Calculated properties

1. trigonal NiCuAl [P3m1, No. 156]: GGA-PBEsol bulk modulus 152 GPa
2. CsCl-type ZrRu, under biaxial strain of +3% in the (001) plane: GGA-PBEsol density of states within about 0.2 eV of the Fermi level 0.336 states/eV per atom, Drude plasma energy (mean over directions) 4.671 eV, Drude plasma energy (in the basal plane) 4.624 eV, Drude plasma energy (along c) 4.764 eV, resistivity times mean free path, ρλ (mean over directions) 16.39 10⁻¹⁶ Ω m², resistivity times mean free path, ρλ (in the basal plane) 16.23 10⁻¹⁶ Ω m²
3. tetragonal Ta₂RuCu [I4/mmm, No. 139]: r²SCAN volume 15 Å³/atom
4. cubic Laves phase NaAu₂: PET-OMAD-S (machine-learned potential) energy of formation -0.3 eV/atom